DFT results

We ran PBE+D3(BJ) on a neutral W interstitial in NbWS4 (P-6m2) (24-atom cell, from the pure elements) and found that its defect formation energy is 1.94 eV. We ran SCAN on neutral antisite Se on the Bi sublattice (Se_{Bi}) in SnBiSbSe4 (R3m) (28-atom cell, μi = μi(pure element)) (remark: doubtful: it includes the strain energy of another functional's geometry) and found that its defect formation energy is 1.43 eV. When a neutral S interstitial (S_{i}) in Rb4VS4 (P-43m) (36-atom cell, μi = μi(pure element)) is calculated with DFT (PBEsol) (remark: doubtful: it includes the strain energy of another functional's geometry), the defect formation energy is -0.12 eV. When a neutral Al monovacancy (V_{Al}) in CdInAlO4 (R3m) (28-atom cell, μi = μi(pure element)) is calculated with DFT (PBE), the defect formation energy is 11.17 eV. When a neutral H vacancy (site 2 of 2) in RbNaH2O2 (Pm) (48-atom cell, from the pure elements) is calculated with DFT (PBEsol) (remark: doubtful: it includes the strain energy of another functional's geometry), the defect formation energy is 2.92 eV. When a neutral Te interstitial in Ga4TeSeS2 (P3m1) (32-atom cell, from the pure elements) is calculated with PBE+D3(BJ) (remark: doubtful), the defect formation energy is 1.94 eV. When a neutral C monovacancy (V_{C}) in Zr4CN (Cmmm) (24-atom cell, μi = μi(pure element)) is calculated with DFT (PBEsol), the defect formation energy is 2.44 eV. We ran PET-OMat-S (machine-learned potential) on a neutral La monovacancy (V_{La}) in lanthanum sesquioxide (P6/mmm) (biaxially strained by +2% in the (0001) plane, supercell of 30 atoms, lanthanum-rich) and found that its defect formation energy is 10.13 eV. We ran PBE+D3(BJ) on neutral antisite Te on the Se sublattice (Te_{Se}) in Sb2Se2Te (R-3m) (35-atom cell, μi = μi(pure element)) and found that its defect formation energy is 0.23 eV. We ran PET-OMat-S (machine-learned potential) on neutral antisite S on the Se sublattice (S_{Se}) in ordered MnS0.5Se0.5 (R-3m) (28-atom cell, μi = μi(pure element)) and found that its defect formation energy is -0.27 eV. When a neutral C monovacancy (V_{C}) (6-fold site) in Ga4C3 (R-3m) (28-atom host supercell, Ga-rich regime) is calculated with PBE+D3 (remark: doubtful: it includes the strain energy of another functional's geometry), the defect formation energy is 1.35 eV. We ran MACE-MPA-0 (machine-learned potential) on neutral antisite Te on the W sublattice (Te_{W}) (site 2 of 4) in ordered WSe0.25Te1.75 (Pm) (24-atom cell, μi = μi(pure element)) (remark: doubtful: it includes the strain energy of another functional's geometry) and found that its defect formation energy is 2.74 eV. When a neutral O monovacancy (V_{O}) in rosiaite-type strontium metaantimonate (27-atom cell, μi = μi(pure element)) is calculated with DFT (PBE) (remark: doubtful: it includes the strain energy of another functional's geometry), the defect formation energy is 3.54 eV. When a neutral Si vacancy (site 7 of 7) in Si7Ge6Sn (Cm) (42-atom cell, from the pure elements) is calculated with DFT (PBEsol) (remark: doubtful: a label or description may not fit the structure that was computed), the defect formation energy is 0.78 eV. When a neutral Li interstitial defect (Li_{i}) in ordered Sn0.5Ge0.25Si0.25O2 (C2) (24-atom cell, μi = μi(pure element)) is calculated with r2SCAN meta-GGA, the defect formation energy is 0.22 eV. We ran DFT (PBE) on a neutral K monovacancy (V_{K}) in potassium hexafluorobismuthate(V) (Ia-3) (32-atom cell, μi = μi(pure element)) and found that its defect formation energy is 7.81 eV. When a neutral H interstitial defect (H_{i}) in ordered Hf0.75Zr0.25S2 (P-3m1) (36-atom cell, μi = μi(pure element)) is calculated with DFT-LDA (remark: doubtful: it includes the strain energy of another functional's geometry), the defect formation energy is 0.41 eV. When a neutral S interstitial (S_{i}) in sulphotsumoite (Bi3Te2S) (36-atom cell, μi = μi(pure element)) is calculated with optB88-vdW (remark: doubtful: it includes the strain energy of another functional's geometry), the defect formation energy is 1.38 eV. When a neutral C interstitial in Zr6CN5 (P-3m1) (36-atom cell, from the pure elements) is calculated with DFT-LDA (remark: doubtful: it includes the strain energy of another functional's geometry), the defect formation energy is 3.62 eV. We ran PET-OMAD-S (machine-learned potential) on a neutral Cu interstitial defect (Cu_{i}) in ordered PbS0.5Se0.5 (P4/nmm) (32-atom cell, μi = μi(pure element)) (remark: doubtful: it includes the strain energy of another functional's geometry) and found that its defect formation energy is 0.74 eV. When neutral antisite W on the Mo sublattice (W_{Mo}) (site 2 of 3) in ordered W0.5Mo0.5Si2 (P2) (36-atom cell, μi = μi(pure element)) is calculated with DFT (PBEsol), the defect formation energy is 0.60 eV. When a neutral Zn monovacancy (V_{Zn}) in ordered Mg0.5Zn0.5O (P3m1) (36-atom cell, μi = μi(pure element)) is calculated with DFT (PBE), the defect formation energy is 5.52 eV. When neutral antisite Au on the Ga sublattice (Au_{Ga}) in Au2InGa2 (P63/mmc) (30-atom cell, μi = μi(pure element)) is calculated with r2SCAN meta-GGA, the defect formation energy is 0.60 eV. We ran DFT (PBE) on a neutral Si monovacancy (V_{Si}) (next to 4 Co) in Co2NiSi6 (P-3m1) (36-atom cell, μi = μi(pure element)) and found that its defect formation energy is 2.32 eV.